formula  system  functional  remark  shortest interfacial Ti–Al bond, adsorbate Ti to surface Al [angstrom]  shortest interfacial C–Al bond, adsorbate C to surface Al [angstrom]  maximum Ti-C bond length within the adsorbate [angstrom]  max. C-C bond length (adsorbate) [angstrom]
Ti(cyclo[CCHCHCHCH]) adsorbed on Al-terminated γ-TiAl(110) precovered with 15.3 Al per nm²  1.37 nm² cell  rev-vdW-DF2  the surface itself rearranges; the layer rearranges into a higher form than its reference, and a lower one may exist  2.69  1.99  2.38  1.44